Calculated properties

At the transition-state theory on PBEsol with r2SCAN+rVV10's prefactor level, Ru/Ta(110) (single adatom) (remark: the same calculation in r2SCAN+rVV10 missed its lab check on barriers) shows a hopping rate per path in the easiest direction at 25 °C of 7.9 s⁻¹, a hopping rate per path in the easiest direction at 100 °C of 1500 s⁻¹, a hopping rate per path in the easiest direction at 250 °C of 590000 s⁻¹ and a hopping rate per path in the easiest direction at 400 °C of 1.6e+07 s⁻¹. At the transition-state theory on PBEsol with r2SCAN+rVV10's prefactor level, a single W atom adsorbed on Cu(100) at a biaxial strain of −1.5% (remark: not checked against measurements; functionals disagree on its spin) shows a hopping rate per path in the easiest direction at 25 °C of 0.052 s⁻¹, a hopping rate per path in the easiest direction at 100 °C of 29 s⁻¹, a hopping rate per path in the easiest direction at 250 °C of 39000 s⁻¹ and a hopping rate per path in the easiest direction at 400 °C of 2.1e+06 s⁻¹. According to transition-state theory on r2SCAN+rVV10, a single Ir adatom on Ir(111) at −3% biaxial strain (remark: not checked against measurements) has a hopping rate per path in the easiest direction at 25 °C of 1e+07 s⁻¹, a hopping rate per path in the easiest direction at 100 °C of 1.2e+08 s⁻¹, a hopping rate per path in the easiest direction at 250 °C of 1.9e+09 s⁻¹ and a hopping rate per path in the easiest direction at 400 °C of 9e+09 s⁻¹. According to transition-state theory on RPBE with r2SCAN+rVV10's prefactor, H/Ru(0001) (single adatom) (remark: the same calculation in r2SCAN+rVV10 missed its lab check on barriers) has a hopping rate per path in the easiest direction at 25 °C of 9.4e+10 s⁻¹ and a hopping rate per path in the easiest direction at 100 °C of 2.6e+11 s⁻¹. At the transition-state theory on PBEsol with r2SCAN+rVV10's prefactor level, a single Mo adatom on two layers of pseudomorphic Ta on W(110) (remark: not checked against measurements; the added element's arrangement is assumed) shows a hopping rate per path in the easiest direction at 25 °C of 15000 s⁻¹, a hopping rate per path in the easiest direction at 100 °C of 680000 s⁻¹, a hopping rate per path in the easiest direction at 250 °C of 5.2e+07 s⁻¹ and a hopping rate per path in the easiest direction at 400 °C of 5.8e+08 s⁻¹. According to transition-state theory on PBEsol, a single Co adatom on Mo(100) (remark: the same calculation in r2SCAN+rVV10 missed its lab check on barriers; functionals disagree on its spin) has a hopping rate per path in the easiest direction at 25 °C of 5e-06 s⁻¹, a hopping rate per path in the easiest direction at 100 °C of 0.019 s⁻¹, a hopping rate per path in the easiest direction at 250 °C of 240 s⁻¹ and a hopping rate per path in the easiest direction at 400 °C of 43000 s⁻¹. At the transition-state theory on RPBE with r2SCAN+rVV10's prefactor level, a single Nb adatom on bare TiN(100) (remark: the same calculation in r2SCAN+rVV10 missed its lab check on barriers; the program warned about an electronic state) shows a hopping rate per path in the easiest direction at 25 °C of 5.3e+06 s⁻¹, a hopping rate per path in the easiest direction at 100 °C of 7e+07 s⁻¹, a hopping rate per path in the easiest direction at 250 °C of 1.4e+09 s⁻¹ and a hopping rate per path in the easiest direction at 400 °C of 7e+09 s⁻¹. According to transition-state theory on r2SCAN+rVV10, a lone Rh adatom on a double pseudomorphic Co layer supported on Rh(111) (remark: not checked against measurements; it's partly embedded in the top layer; the added element's arrangement is assumed; the prefactor is assumed, and may be tenfold off) has a hopping rate per path in the easiest direction at 25 °C of 150000 s⁻¹, a hopping rate per path in the easiest direction at 100 °C of 6.5e+06 s⁻¹, a hopping rate per path in the easiest direction at 250 °C of 5e+08 s⁻¹ and a hopping rate per path in the easiest direction at 400 °C of 6e+09 s⁻¹.